First-principles data

With DFT (LDA), we obtain for Mg6O5S (space group P2/m) (under uniaxial strain of -2.25% in the [010] direction, other dimensions fixed) a calculated band gap of 1.59 eV. Calculations on NiCu2Hg (space group P4/mmm) with DFT-PBEsol yield a formation energy of 0.08 eV per atom. Calculations on WMo (space group Cmmm) (under uniaxial strain of +1.6% in the [001] direction, other dimensions fixed) with PET-OMat-S (machine-learned potential) yield an energy relative to the unstrained cell of 5.342 meV/atom and a uniaxial stress, positive in tension of 6.610 GPa. With DFT-PBEsol, we obtain for CuPt-ordered In2AsSb a formation energy of -0.11 eV per atom.